Q: What does r²SCAN give for strontium magnesium iridium silicide (SrMgIr2Si) in P4/nmm?
A: The permittivity at 633 nm (ε1) is 5.1 and the permittivity at 633 nm (ε2) is 20.

Q: What does r²SCAN give for Yb4Ni6Al23 intermetallic in C2/m?
A: The permittivity at 633 nm (ε1) is -0.72 and the permittivity at 633 nm (ε2) is 26.

Task: estimate the r²SCAN result for VPdPt2 intermetallic in I4/mmm.
Answer: permittivity at 633 nm (ε1) -1.4 and permittivity at 633 nm (ε2) 33

Task: estimate the r²SCAN result for LaRh3Bi intermetallic in Imma.
Answer: permittivity at 633 nm (ε1) -4.7 and permittivity at 633 nm (ε2) 22

Task: estimate the r²SCAN result for Hf3N in P6322.
Answer: permittivity at 633 nm (ε1) 1.4 and permittivity at 633 nm (ε2) 16

Task: estimate the r²SCAN result for B33 NiHf.
Answer: permittivity at 633 nm (ε1) -0.93 and permittivity at 633 nm (ε2) 19

Task: estimate the r²SCAN result for Pd12ZnAl3 intermetallic in P4/mmm.
Answer: permittivity at 633 nm (ε1) -2.1 and permittivity at 633 nm (ε2) 31

Task: estimate the r²SCAN result for Mg4RhPt intermetallic in C2/m.
Answer: permittivity at 633 nm (ε1) -7.8 and permittivity at 633 nm (ε2) 13